DFT (PBEsol) predicts that the band of the Si-O stretch of O bonded to Hf and Si (mixed with the C-C stretch of CH3 bonded to C; the higher in wavenumber of 2 such; one mode per cell) at the reacting site before the step (O)2Hf(NEtMe)2* + H2O → (O)2Hf(NEtMe)(OH)* + HNEtMe (earlier: Hf(NEtMe)4 binds at O-H and loses NEtMe as HNEtMe, then the grafted group loses NEtMe as HNEtMe to another O-H) on amorphous SiO2 surface carrying 4.1 × 10¹⁴ OH/cm² (A_cell = 1.5 nm²) (remark: not checked against measurements; one small patch, and a learned potential made the glass) has an infrared intensity (per cell, field normal to the surface) of 25 km/mol.
rev-vdW-DF2 predicts that the band of the Si-H stretch of SiH bonded to three Si (2 modes per cell) beside the reacting site before the step SiH2Cl2(g) → SiH2Cl* + Cl* (at two bonded surface atoms (bare Si and bare Ge)) on H-terminated Si(110) (apart from the reaction site) (A_cell = 1.3 nm²) (remark: not checked against measurements) has an infrared intensity (per cell, field normal to the surface) of 24 km/mol.
rev-vdW-DF2 gives the band of the in-plane vibration of H bonded to three Ru (the higher in wavenumber of 2 such; one mode per cell) at the reacting site after the step NMe2* → MeN=CH2* + H* (earlier: NMe2 is adsorbed alone) on bare Ru(0001) surface (A_cell = 1.0 nm²) (remark: not checked against measurements; the product may have lower forms) an infrared intensity (per cell, field normal to the surface) of 0.5 km/mol.
rev-vdW-DF2 predicts that the band of the bend of OH bonded to two Zn (the higher in wavenumber of 2 such; one mode per cell) at the reacting site after the step O-H* + O-AlMe2* → (O)2AlMe* + CH4 (earlier: AlMe3 monomer binds at O-H and loses Me as CH4) on amorphous InGaZnO4 surface carrying 6.9 × 10¹⁴ OH/cm² (A_cell = 1.2 nm²) (remark: not checked against measurements; one small patch, and a learned potential made the glass; the product may have lower forms) has an infrared intensity (per cell, field normal to the surface) of 4.8 km/mol.
r2SCAN+rVV10 gives the band of the O-H stretch of weakly hydrogen-bonded OH bonded to two Al (one mode per cell) at the reacting site after the step O-H* + MoOCl4 → O-MoOCl3* + HCl on (0001)-oriented α-Al2O3 with a hydroxylated surface (15.3 bridging OH sites/nm²) (A_cell = 1.4 nm²) (remark: not checked against measurements; the product may have lower forms) an infrared intensity (per cell, field normal to the surface) of 28 km/mol.
rev-vdW-DF2 predicts that the band of the scissor of NH2 bonded to Hf (mixed with the scissor of NH2 bonded to Si; one mode per cell) at the reacting site before the step N-Hf(NH2)(NMe2)2* + NH3 → N-Hf(NH2)2(NMe2)* + HNMe2 (earlier: Hf(NMe2)4 binds at N-H and loses NMe2 as HNMe2, then NH3 replaces the grafted group's NMe2 with NH2, releasing HNMe2) on β-Si3N4(0001) functionalized with NH2 at 6.0/nm² and NH at 6.0/nm² (A_cell = 1.5 nm²) (remark: not checked against measurements) has an infrared intensity (per cell, field normal to the surface) of 4.4 km/mol.
r2SCAN+rVV10 predicts that the band of the antisymmetric deformation of CH3 bonded to C (4 modes per cell) at the reacting site after the step Ru(dmbd)(CO)3 → Ru(dmbd)(CO)2* + CO* (dmbd = 2,3-dimethylbutadiene) on bare Mo(110) surface (A_cell = 1.1 nm²) (remark: not checked against measurements; the product may have lower forms) has an infrared intensity (per cell, field normal to the surface) of 9.0 km/mol.
DFT (PBEsol) gives the band of the in-plane vibration of H bonded to three Rh (the lower in wavenumber of 2 such; one mode per cell) at the reacting site after the step H2O → OH* + H* (H2O dissociates at a bond to H) on bare Rh(111) surface (A_cell = 1.0 nm²) (remark: not checked against measurements; the product may have lower forms) an infrared intensity (per cell, field normal to the surface) of 0.0 km/mol.
DFT (PBEsol) gives the band of the Hf-F stretch of F bonded to Hf and W (mixed with the antisymmetric W-F stretch of F bonded to Hf and W; skeletal bend at W bonded to five F and two O; the lower in wavenumber of 2 such; one mode per cell) at the reacting site after the step O-H* + WF6 → O-WF5* + HF on hydroxylated m-HfO2(-111) surface (OH coverage: 2.3 nm⁻² terminal, 2.3 nm⁻² bridging) (A_cell = 1.3 nm²) (remark: not checked against measurements; other bonds also changed, which the equation doesn't show; the product may have lower forms) an infrared intensity (per cell, field normal to the surface) of 0.9 km/mol.
DFT (PBEsol) predicts that the band of the antisymmetric C-H stretch of CH3 bonded to N (4 modes per cell) at the reacting site after the step SiMe3(NMe2) → SiMe3* + NMe2* on adsorbate-free GaN(10-10) (A_cell = 1.0 nm²) (remark: not checked against measurements; the product may have lower forms; rough, from few k-points) has an infrared intensity (per cell, summed over both in-plane directions) of 330 km/mol.